Computed values

Crystal	Symmetry	Case	Method	Remark	Result
Ni segregated at the Σ5 (310)[001] symmetric tilt grain boundary in fcc Ag	-	Γ = 1/1.07 atoms/nm²	r²SCAN	not checked against measurements	free surface segregation energy E_seg (bulk Ag substitutional reference, as-cleaved solute site, exothermic negative) 0.35 eV
HfCl3(NH3) → HfCl3 + NH3 (gas phase)	-	-	CCSD(T)//ωB97X-D3(BJ)	not checked against measurements	ΔE_diss(0 K) 1.00 eV
N on O's site in amorphous In-Ga-Zn oxide (In:Ga:Zn = 2:1:1)	-	at an O site originally bonded to Ga at 1.83 Å, Ga at 1.84 Å, Zn at 2.03 Å	HSE06	a learned potential made the glass; not checked against measurements, and a related check on crystals missed; a single hole may be bound too weakly; one site in one model	correlation energy U -0.23 eV
Si3N4/Si(001) interface with a nearby nitrogen vacancy	-	z = 1.6 Å into a-Si3N4 (z = 0 at interface 2), bonding neighbors: 3 Si	TASK	one site in one model; the same calculation in HSE06 missed its lab check	U_eff (q = 0) 0.08 eV
am-InGaZnO4	-	Zn atom (bonded to 4 O at 1.90 to 2.07 Å), pristine structure from quench run 2	r²SCAN	such values missed their lab check; a learned potential made the glass	⁶⁷Zn C_Q -17.5 MHz; quadrupolar asymmetry 0.60
an adlayer of Cp on Hf/N-terminated HfN(100)	-	1.03 nm² cell	rev-vdW-DF2	-	electron work function at a surface coverage of 1.0 nm⁻² 3.06 eV; adsorbate Bader charge, averaged over the adlayer, at 1.0 adsorbates/nm² -0.68 e; electron work function at a surface coverage of 1.9 nm⁻² 3.26 eV; adsorbate Bader charge, averaged over the adlayer, at 1.9 adsorbates/nm² -0.67 e
beta-Si3N4	P63/m	Sb on N's site, on the N site with 3 Si neighbours at a mean 1.74 Å, net spin 1 μB at charge +3 and 0 μB at charge +2, in a metastable form at charge +2	r²SCAN	it has rearranged away from the named sites	offset ΔQ of the potential energy curve minima for charge states +3 and +2 2.06 amu^½ Å; largest single-atom relaxation between charge states +3 and +2 0.16 Å
the aqueous conversion of [Co(CH3S)(H2O)5]⁺ (octahedral, quartet, ligand bound by 1 thiol S) to [Co(CH3S)(H2O)3]⁺ (tetrahedral, quartet, ligand bound by 1 thiol S)	-	balanced by liquid water; ligand, in any protonation state: methanethiolate	r²SCAN-D4/SMD//B3LYP-D4 with no outer waters	not checked against measurements	ΔG° at 25 °C 11.4 kJ mol⁻¹